Calculated properties

Within r2SCAN+rVV10, As2BaMgSr (space group Cmc2_1, #36) is found to have a ρ_calc of 4.40 g cm⁻³, an energy above the lowest-energy combination of other phases of -23 meV atom⁻¹ and an atomisation energy per atom of 3.72 eV per atom.
As measured, Y3CuGeSe7 (P63) has a density of 5.773 g/cm³ (hexagonal, calculated from X-ray cell). Within r2SCAN, Y3CuGeSe7 (space group P63) is found to have a ρ_calc of 5.63 g cm⁻³, an energy above the lowest-energy combination of other phases of 11 meV atom⁻¹ and an atomisation energy per atom of 4.64 eV per atom.
Within r2SCAN, ZrGeSi (space group Cmcm) is found to have a ρ_calc of 6.07 g cm⁻³, an energy above the lowest-energy combination of other phases of 8 meV atom⁻¹, an atomisation energy per atom of 5.39 eV per atom and a total DOS at the Fermi energy of 0.20 per eV per atom.
Ba2YAg5S6 (space group C2/m) was studied in r2SCAN, where its ρ_calc equals 5.58 g cm⁻³, its energy above the lowest-energy combination of other phases equals -11 meV atom⁻¹ and its atomisation energy per atom equals 4.12 eV per atom.
In the lab, Al2MgO4 (Fd-3m) shows a density of 3.58 g/cm³ (293 K) and a cohesive energy of 6.101 eV per atom. Within r2SCAN, Al2MgO4 (space group R3m, #160) is found to have a ρ_calc of 3.60 g cm⁻³, an energy above the lowest-energy combination of other phases of 48 meV atom⁻¹ and an atomisation energy per atom of 6.10 eV per atom.
GeO4Zr (space group I4_1/a, #88) was studied in r2SCAN, where its ρ_calc equals 6.02 g cm⁻³, its energy above the lowest-energy combination of other phases equals -15 meV atom⁻¹ and its atomisation energy per atom equals 6.29 eV per atom.
Ca5Ir6O18 (space group Im-3) was studied in r2SCAN, where its ρ_calc equals 7.22 g cm⁻³, its energy above the lowest-energy combination of other phases equals 229 meV atom⁻¹, its atomisation energy per atom equals 5.15 eV per atom and its total DOS at the Fermi energy equals 0.07 per eV per atom.
La4SbTe2 (space group I-42d) was studied in PBEsol, where its ρ_calc equals 7.21 g cm⁻³, its energy above the lowest-energy combination of other phases equals -2 meV atom⁻¹ and its total DOS at the Fermi energy equals 0.60 per eV per atom.
Within r2SCAN, Au2Sc7Se2 (space group Imm2, #44) is found to have a ρ_calc of 6.15 g cm⁻³, an energy above the lowest-energy combination of other phases of 32 meV atom⁻¹, an atomisation energy per atom of 4.67 eV per atom and a total DOS at the Fermi energy of 0.69 per eV per atom.
Within r2SCAN, TbMn4Al8 (space group I4/mmm) is found to have a ρ_calc of 4.91 g cm⁻³, an energy above the lowest-energy combination of other phases of -9 meV atom⁻¹ and a total DOS at the Fermi energy of 0.30 per eV per atom.
Within r2SCAN+rVV10, Pd7Te (space group Fm-3m, #225) is found to have a ρ_calc of 11.69 g cm⁻³, an energy above the lowest-energy combination of other phases of 38 meV atom⁻¹, an atomisation energy per atom of 4.31 eV per atom and a total DOS at the Fermi energy of 1.26 per eV per atom.
Measurements on Hf3Si2 (P4/mbm) find a density of 10.92 g/cm³ (U3Si2 type). Hf3Si2 (space group P4/mbm, #127) was studied in r2SCAN, where its ρ_calc equals 10.96 g cm⁻³, its energy above the lowest-energy combination of other phases equals -21 meV atom⁻¹, its atomisation energy per atom equals 6.53 eV per atom and its total DOS at the Fermi energy equals 0.64 per eV per atom.
P2S6Sn (space group R3, #146) was studied in r2SCAN+rVV10, where its ρ_calc equals 3.04 g cm⁻³, its energy above the lowest-energy combination of other phases equals -48 meV atom⁻¹ and its atomisation energy per atom equals 3.60 eV per atom.
Within r2SCAN+rVV10, AcHg2In (space group Cmcm, #63) is found to have a ρ_calc of 11.17 g cm⁻³, an energy above the lowest-energy combination of other phases of 36 meV atom⁻¹, an atomisation energy per atom of 2.51 eV per atom and a total DOS at the Fermi energy of 0.50 per eV per atom.
Experimentally, TiO (Fm-3m) has a density of 4.95 g/cm³ (fcc) and a cohesive energy of 6.4335 eV per atom (cubic, 0 K). TiO (space group Fm-3m) was studied in r2SCAN, where its ρ_calc equals 5.36 g cm⁻³, its energy above the lowest-energy combination of other phases equals 293 meV atom⁻¹, its atomisation energy per atom equals 6.27 eV per atom and its total DOS at the Fermi energy equals 0.53 per eV per atom.
CoPd5 (space group Cmmm, #65) was studied in r2SCAN, where its ρ_calc equals 11.29 g cm⁻³, its atomisation energy per atom equals 4.22 eV per atom and its total DOS at the Fermi energy equals 0.79 per eV per atom.